Simulation summary

Q: What does PBEsol give for trigonal NbP₂Pd₂ (P3̄m1, #164) (remark: without LO-TO splitting)?
A: The top zone-centre optical mode is 350 1/cm.

Q: What does r2SCAN give for orthorhombic CoW (Pmma, #51) ((001) plane strained biaxially by -0.75%) (remark: without LO-TO splitting)?
A: The top zone-centre optical mode is 272 1/cm.